DFT results

## additional Cl atom in a-Ta4N, no ZPVE, mean of per-cell values
DFT-r2SCAN results
remark: not checked against measurements; for H in metallic glasses such barriers are mostly above the measured ones; a learned potential made the glass
activation energy for permeation per atom relative to Cl2 gas: 2.47 eV

## additional F atom in a-Ru72B28, in one cell, at the highest saddle of the easiest endless path, with nearby atoms Ru 2.06, Ru 2.08, Ru 2.08, Ru 2.14, Ru 2.60 Å away, without zero-point energy
DFT-r2SCAN results
remark: not checked against measurements; for H in metallic glasses such barriers are mostly above the measured ones; a learned potential made the glass
activation energy for permeation per atom relative to F2 gas: 1.51 eV